Simulation summary

Au₂La₃Mg₃Pd (P6̄2m), (101̄0)-oriented surface, 13.4 Å slab | MACE-MPA-0 (machine-learned potential) | surface energy 0.81 J/m^2
AgBa₂In₄Zn₃ (C222), cadmium-for-indium substitution (CdIn) (site 2 of 3), 1 in every 12 substituted | PET-MAD-S 1.6 (machine-learned potential) | ΔE_sub 0.37 eV
Ti2Nb2CN3 (C2/m), (010) surface, 4.6 Å film | r2SCAN meta-GGA | electron work function 3.51 eV
Ru2Al3 (I4/mmm), Cu substituting for Ru, 1 in 10 | r2SCAN meta-GGA | ΔE_sub 1.37 eV
As₄Ga₃In₂Sb (I4̄m2) | DFT (PBEsol) | cell volume per atom 26.0 A^3/atom
AlLaS₃ (R3̄c) | r2SCAN meta-GGA | directional harmonic mean hole mass ⟨1/m_h*⟩⁻¹ 0.494 m₀
Rh2O3(II)-type Al₂O₃, palladium-for-aluminum substitution (PdAl), 1 in every 16 substituted | HSE06 hybrid DFT | cell length a 7.083 Å | length of lattice vector b 4.813 Å | cell parameter along the c axis 4.951 Å | mean dopant–neighbour distance over the 6 closest atoms 2.057 Å | relative change in volume per atom 1.989 %
Co₄Fe₅Ni (P4/m), (110)-oriented surface, 8.8 Å slab | HSE06 hybrid DFT | theoretical E_g 0.00 eV